Calculated properties

formula & space group & case & functional & remark & result \\
\hline
Ba$_{2}$Cu$_{3}$O$_{5}$ & C2/m & point defect Li$_{\mathrm{Cu}}$ (4-fold site), substituted fraction x = 1/15 & PBEsol & - & density of states within about 0.4 eV of the Fermi energy 0.417 states/eV per atom \\
BaMgPF(101) surface & P4/nmm & film thickness 7.8 Å & HLE17 & - & CBM depth below vacuum 3.1 eV \\
Mg$_{4}$RhAg & P4/mmm & point defect Zn$_{\mathrm{Ag}}$, substituted fraction x = 1/4 & SCAN & doubtful & density of states within about 0.4 eV of the Fermi energy 0.303 states/eV per atom \\
MgHfNiCu(110) surface & F-43m & film thickness 8.8 Å & r²SCAN & - & E$_{surf}$ 1.7 J m⁻² \\
Cu$_{3}$Al & P3m1 & point defect Ga$_{\mathrm{Al}}$ (site 1 of 2), 25% Ga substitution & PBEsol & doubtful: the k-mesh, or the interpolation on it, may be too coarse & density of states within about 0.4 eV of the Fermi energy 0.301 states/eV per atom \\
Zr$_{3}$Ir$_{2}$PdAl$_{3}$ & P-62m & - & PBEsol & - & spectral reflectance at 589 nm 59.75 %; index of refraction at 589 nm 3.738; imaginary part of the refractive index at 589 nm 3.834; index of refraction at 193 nm 1.292; imaginary part of the refractive index at 193 nm 2.195 \\
ZrNbGe2Sb2 & P4mm & neutral Zr vacancy, 24-atom cell, from the pure elements & PBEsol & - & formation energy E$_{f}$ 3.8 eV \\
MgZn$_{2}$Se$_{3}$ & I-4m2 & neutral point defect Cu$_{\mathrm{i}}$, pure-element reservoirs, 30-atom supercell & MACE-MPA-0 (machine-learned potential) & - & formation energy E$_{f}$ 1.5 eV \\
NbMn4P2 & P42/mnm & - & PET-OMat-S (machine-learned potential) & - & V/N 12 Å^3/atom \\
Ti$_{2}$NiPtAl$_{10}$ & I4/mmm & - & MS-PBEl & doubtful: it includes the strain energy of another functional's geometry & formation energy from the elements -0.5 eV/atom \\
Zr2Ti3RuN6 & C2/m & - & mBEEF & - & density of states within about 0.4 eV of the Fermi energy 0.502 states/eV per atom \\
Sc2PdZn5 & P21/m & Y substituting for Sc (10-fold site), 1 in 8 & HSE06 & doubtful: it includes the strain energy of another functional's geometry & substitutional energy 0.1 eV \\